Computed values

the reaction CH2C(O)CHCHCHCH* + O* → CH2C(O)CHCHCHC* + OH* on Pt(111) by r2SCAN+rVV10//rev-vdW-DF2 (remark: the same calculation in rev-vdW-DF2 missed its lab check) → activation barrier from the separately adsorbed reactants 1.49 eV
Co(0001) (clean surface), surface Co atom (bonded to 9 Co, and to C of the adsorbate; level with the adsorbate-free surface's top heavy atom; one of 2 alike) beside intact adsorbed Mo(C6H6)2, adsorbed at an areal density of 1.19/nm² by RPBE ΔSCF on r2SCAN+rVV10 geometries (remark: its lab check passed, but had no case like this; partly dissociated, with a bond stretched by over 18%; about the mean of a spin-split line) → core-level Co 2p3/2 binding-energy shift (relative to the substrate's own line) -0.16 eV